DFT-r2SCAN run on low-density amorphous InGaZnO4 (5.53 g/cm³), In atom (bonded to 4 O; 2.79 Å from the defect) at an O vacancy (charge +2; the missing O was bonded to 2 In, 1 Ga and 1 Zn; nearest metals Ga at 2.0 Å, Zn at 2.0 Å, In at 2.2 Å, In at 2.7 Å and In at 2.8 Å) (remark: such values missed their lab check, which had only other elements; a learned potential made the glass) finished: ¹¹⁵In quadrupolar coupling constant C_Q = 242 MHz, electric-field-gradient (EFG) asymmetry η = 0.42
r2SCAN+rVV10 run on h-boron nitride in P63/mmc, no. 194, substitutional Sb impurity at the B site finished: nearest-neighbour Sb–N distance, charge state +2 = 1.89 Å, distance of the Sb atom from the lattice site, charge +2 = 1.16 Å, nearest-neighbour Sb–N distance, charge state +1 = 1.94 Å, distance of the Sb atom from the lattice site, charge +1 = 0.96 Å, nearest-neighbour Sb–N distance, charge state 0 = 1.98 Å, distance of the Sb atom from the lattice site, charge 0 = 0.85 Å
HSE06 + Boltzmann transport with a constant relaxation time run on CsCl-type TiRh, r2SCAN structure (remark: the same calculation in r2SCAN missed its lab check on Hall coefficients for a constant mean free path; the lattice has imaginary phonons at 295 K in one or more functionals) finished: ordinary RH at 295 K (low-field limit, negative if electron-like) = -0.406 ×10⁻¹⁰ m³/C
r2SCAN+rVV10//rev-vdW-DF2 run on Ti(CH2)(CH3)* → Ti(CH3)* + CH2* on N/Ti-terminated TiN(100) (remark: this method puts whole depositions too far uphill) finished: ΔrE for separately adsorbed species = 2.05 eV
LAK + Landauer transport run on boron at a Σ7 (321)[-111] symmetrical tilt grain boundary in body-centered cubic tungsten, interstitial, 2.66 solute atoms per nm² (remark: the same calculation in r2SCAN missed its lab check on pure metals' clean boundaries; the solute changed the boundary's structure; may not be converged) finished: segregation-induced change in GB specific resistance = 0.23 fΩ m², AR = 1.60 fΩ m², average probability of electron reflection = 53.7 %, Landauer conductance per unit area = 0.3354 ×10¹⁵ S/m²
harmonic transition-state theory on r2SCAN+rVV10//rev-vdW-DF2 run on dissociation of adsorbed AlH(CH3)Cl into adsorbed Al(CH3)Cl and H on the Al/Ni-terminated NiAl(110) surface (remark: the same calculation in rev-vdW-DF2 missed its lab check on barriers) finished: 200 °C forward rate constant, log10(k/s⁻¹) = 12.7, 300 °C forward rate constant, log10(k/s⁻¹) = 12.8, 400 °C forward rate constant, log10(k/s⁻¹) = 12.9, log10 kb (s⁻¹ per site, unit coverages) at 300 °C = 11.3, log10 γ at 300 °C, γ = reaction probability per gas-surface collision = 0.0
r2SCAN with HSE06 band edges run on beta-silicon nitride in P63/m, no. 176, substitutional Be impurity at the Si site (remark: the host's gap may be too narrow) finished: (0/-) acceptor level above the valence band = 1.00 eV, (0/-) acceptor level below the conduction band = 4.77 eV, (-/2-) double acceptor level above the valence band = 1.76 eV, (-/2-) double acceptor level below the conduction band = 4.01 eV
B2GP-PLYP-D3(BJ)//ωB97X-D3(BJ) run on the gas-phase dissociative ionization e⁻ + ZnCl2(C2H4) → ZnCl2⁺ + C2H4 + 2 e⁻ (remark: not checked against measurements) finished: thermochemical onset at 0 K = 12.03 eV
r2SCAN+rVV10 run on SiO2 (amorphous, ordinary density, from bond switching), reaction Si-O + H2O → Si-OH + H-O of one molecule with one Si-O bond, at one 1.64 Å bond picked for a low product, with the attacked Si bonded to 4 O, and the leaving O to 2 Si at an angle of 143° to the bond, before the molecule comes (remark: the glass is a bond-switching model) finished: attacked-Si Bader charge = 3.26 e, atoms-in-molecules (AIM) net charge of the leaving oxygen = -1.63 e
optB88-vdW//r2SCAN+rVV10 run on a-HfO2 with an OH site density of 6.7 sites/nm², reaction O-H* + HfCpCl3 → O-HfCl3* + CpH (HfCpCl3 = trichloro(cyclopentadienyl)hafnium) at a full inhibitor layer of bis(dimethylamino)dimethylsilane (bound by SiMe2(NMe2)2 + H* → SiC4H12N* + C2H7N; 1.7 per nm²), less one molecule per cell,, 1.19 nm² cell (remark: not checked against measurements; includes a rearrangement of the surface; one patch of a glass that a learned potential made; other bonds change too) finished: energy of the adsorbed products relative to the separated reactants = -1.66 eV
HSE06 on r2SCAN geometries run on carbon in Fd-3m, no. 227, glide on (111) with slip vector 1/2[1-10], in the shuffle set, under 2% tensile biaxial strain in the plane (remark: not checked against measurements) finished: unstable stacking fault energy γ_usf with in-plane relaxation also allowed = 9560 mJ/m²
optB88-vdW//rev-vdW-DF2 run on Ru(C2H5)(CO)(ads) → Ru(C2H5)(ads) + CO(ads) on Ru(10-11) (remark: the same calculation in rev-vdW-DF2 missed its lab check; the top lies below the separated reactants or products) finished: ETS − EIS, with the adsorbed reactant as initial state = -0.03 eV